At the HISS level, Re_Si in low quartz (O2Si) (net spin moment: 1 μB for charge 0, 2 μB for charge -1, metastable defect configuration for charge -1) (remark: such barriers missed their lab check, and real ones can be far lower) shows a Marcus capture barrier (electron capture at charge 0) of 0.17 eV. At the DD-r2SCAN level, interstitial Fe in beta-Si3N4 in P63/m (net spin 2 μB at charge -2 and 1 μB at charge -3) (remark: the same atoms are lower as another defect; may be a broken-symmetry spin state; the carrier changes its orbital on the way; such barriers missed their lab check, and real ones can be far lower) shows a Marcus capture barrier (electron capture at charge -2) of 0.02 eV. According to DD-r2SCAN, a nearest-neighbor La_Hf–V_O pair in monoclinic HfO2 (O site type: 3 × Hf at mean 2.08 Å, spin polarization 0 μB at q = +1 and 1 μB at q = 0) (remark: the host also self-traps holes; such barriers missed their lab check, and real ones can be far lower) has a Marcus capture barrier (hole capture at charge 0) of 1.83 eV. According to HISS, a nearest-neighbor V_Si–V_Si pair in 4H-CSi (on two quasi-cubic Si lattice sites, total spin moment 2 μB in the 0 charge state and 3 μB in the -1 charge state) (remark: the same atoms are lower as another defect; the spin is unsure; may be a broken-symmetry spin state; other motions may carry the capture; such barriers missed their lab check, and real ones can be far lower) has a Marcus capture barrier (electron capture at charge 0) of 0.54 eV. According to DD-r2SCAN, a nearest-neighbor V_O–H_i pair in c-In2O3 (net magnetization 0 μB (q = +3), 1 μB (q = +2)) (remark: one charge is never the lowest (negative U); the pair isn't bound at some charges; the host also self-traps holes; from an extrapolated curve; such barriers missed their lab check, and real ones can be far lower) has a Marcus capture barrier (hole capture at charge +2) of 1.91 eV. According to r2SCAN, a vacancy of Ga in beta-Ga2O3 in C2/m (on the Ga site with 4 O neighbours at a mean 1.84 Å, net spin 1 μB at charge 0 and 2 μB at charge -1, in a metastable form at charge 0) (remark: one charge is never the lowest (negative U); may be a broken-symmetry spin state; from an extrapolated curve; such barriers missed their lab check, and real ones can be far lower) has a Marcus capture barrier (electron capture at charge 0) of 0.86 eV. At the HISS level, Os_Al in sapphire (Al2O3) (net magnetization 2 μB (q = +1), 1 μB (q = 0)) (remark: such barriers missed their lab check, and real ones can be far lower) shows a Marcus capture barrier (hole capture at charge 0) of 1.97 eV. At the HSE06 level, a vacancy of Ga next to a vacancy of O in InGaZnO4 in P2/m (with its cations ordered, on the O site with 2 Ga + 2 Zn neighbours at a mean 1.99 Å, net spin 2 μB at charge +1 and 1 μB at charge 0) (remark: one charge is never the lowest (negative U); the carrier changes its orbital on the way; such barriers missed their lab check, and real ones can be far lower) shows a Marcus capture barrier (electron capture at charge +1) of 0.34 eV, a classical capture barrier from the configuration-coordinate curves (hole capture at charge 0) of 0.00 eV and a Marcus capture barrier (hole capture at charge 0) of 0.00 eV. According to HISS, Cr_Zr in monoclinic O2Zr (net magnetization 3 μB (q = -1), 4 μB (q = -2)) (remark: one vibration describes it poorly; the host also self-traps holes; such barriers missed their lab check, and real ones can be far lower) has a Marcus capture barrier (hole capture at charge -2) of 1.19 eV. According to HISS, Ni_Si in zinc-blende Si0.5Ge0.5 in F-43m (ordered alloy, total magnetic moment 2 μB for q = 0 and 1 μB for q = -1) (remark: the same atoms are lower as another defect; the spin is unsure; other motions may carry the capture; such barriers missed their lab check, and real ones can be far lower) has a Marcus capture barrier (electron capture at charge 0) of 0.98 eV. At the DD-r2SCAN level, a nearest-neighbor Zn_Si–Fe_i pair in Si (net magnetization 4 μB (q = 0), 3 μB (q = -1)) (remark: such barriers missed their lab check, and real ones can be far lower) shows a Marcus capture barrier (electron capture at charge 0) of 0.38 eV and a Marcus capture barrier (hole capture at charge -1) of 1.19 eV. According to r2SCAN, N_Al in AlN (net magnetization 1 μB (q = +1), 0 μB (q = 0)) (remark: other motions may carry the capture; the carrier changes its orbital on the way; one vibration describes it poorly; such barriers missed their lab check, and real ones can be far lower) has a Marcus capture barrier (electron capture at charge +1) of 0.88 eV. At the r2SCAN level, interstitial N in wurtzite GaN in P63mc (net spin 2 μB at charge +1 and 1 μB at charge 0) (remark: such barriers missed their lab check, and real ones can be far lower) shows a Marcus capture barrier (electron capture at charge +1) of 0.00 eV and a Marcus capture barrier (hole capture at charge 0) of 0.10 eV. At the DD-r2SCAN level, a nearest-neighbor C_Ge–V_Ge pair in Ge (net magnetization 1 μB (q = -1), 2 μB (q = -2)) (remark: the spin is unsure; depends on the cell's size; such barriers missed their lab check, and real ones can be far lower) shows a Marcus capture barrier (electron capture at charge -1) of 0.44 eV. According to DD-r2SCAN, Al_C in cubic C in Fd-3m (net magnetization 1 μB (q = 0), 0 μB (q = -1)) (remark: other motions may carry the capture; the carrier changes its orbital on the way; such barriers missed their lab check, and real ones can be far lower) has a Marcus capture barrier (hole capture at charge -1) of 0.64 eV. At the HISS level, V_La in A-type La2O3 (net magnetization 1 μB (q = -2), 0 μB (q = -3)) (remark: one charge is never the lowest (negative U); from an extrapolated curve; such barriers missed their lab check, and real ones can be far lower) shows a Marcus capture barrier (electron capture at charge -2) of 1.89 eV.